Computed values

Crystal  Case  Method  Remark  Lower-bound log₁₀ uptake-rate ratio, Mo(110)/hydroxylated Si3N4, at 550 °C  Upper limit of lg of the ratio of uptake rates, Mo(110) over hydroxylated Si3N4, at 550 °C
clean Mo(110) vs. β-Si3N4(0001) bearing 6.0 OH/nm² and 6.0 NH/nm²  initial uptake of MoCl5 after the inhibitor acetylacetone (enol) (100 Pa; a layer with a one-molecule gap in each cell wherever it stays), gas-phase precursor at a pressure of 10 Pa  transition-state theory on rev-vdW-DF2//r²SCAN+rVV10 (no better than guessing on published processes)  this method missed its lab check on sticking probabilities; first steps on ideal surfaces, not a film's selectivity; the limits are for a further step that takes 1 s or no time; the slab has a lower form; this approach missed its lab check on selectivity; uptake on Mo(110) may be too high; uptake on hydroxylated Si3N4 may be too high  2.7  5.7